Calculations on the coherent twin boundary on (111) in Cu (Fm-3m) (under 3% tensile strain along the plane's normal, counting the work against that constant stress) with LDA on r2SCAN geometries (remark: not checked against measurements) yield a planar fault energy of 19.3 mJ/m².

With RPBE on r2SCAN geometries, we obtain for the (111) ISF in fcc Ir0.75Rh0.25 solid solution with random site occupancy (in the absence of segregation) (remark: the same calculation in r2SCAN missed its lab check) an excess energy of the fault per unit area of 317 mJ/m².

Calculations on the four-layer ABC-stacked (cubic) inclusion on (0001) in Cd (P63/mmc, no. 194) (both interfaces combined) with RPBE on r2SCAN geometries (remark: not checked against measurements) yield a planar fault energy of 48.7 mJ/m².

With r²SCAN, we obtain for the (110) antiphase boundary in CoAl (Pm-3m, no. 221) (R = 1/2[1-11], after in-plane translation from the ideal configuration, out-of-plane strain ε = −3%, incl. work against the corresponding constant stress) (remark: this method missed its lab check) a planar fault energy of 1455 mJ/m².

With r²SCAN, we obtain for the I2 stacking fault on (0001) in a random wurtzite Al0.833Y0.167N alloy (in the absence of segregation) (remark: this method missed its lab check; one plane may not have kept its fault) an excess energy of the fault per unit area of 323 mJ/m².

Calculations on the coherent twin boundary with (111) as the twin plane in SiC (F-43m, no. 216) (rotational twin) with LDA on r2SCAN geometries (remark: not checked against measurements) yield a planar fault energy of -13.2 mJ/m².

With HSE06 on r2SCAN geometries, we obtain for the (111) intrinsic stacking fault in GaSb (F-43m, no. 216) (short supercell) (remark: the same calculation in r2SCAN missed its lab check on alloys) a planar fault energy of 42.1 mJ/m².

Calculations on the coherent twin boundary on (111) in InAs (F-43m) (a rotation twin, under 3% tensile strain along the plane's normal, counting the work against that constant stress) with HSE06 on r2SCAN geometries (remark: not checked against measurements) yield a planar fault energy of 10.8 mJ/m².